First-principles data

Calculations on orthorhombic S (space group C222$_{1}$) with r2SCAN+rVV10 yield an elastic constant (C44) of 14.6 GPa, an elastic constant (C55) of 4.5 GPa and an elastic constant (C66) of 5.2 GPa. Calculations on orthorhombic K$_{2}$Th$_{2}$S$_{5}$ (space group Cmce) with r2SCAN+rVV10 yield a distance to the next valence band of 0.00 eV.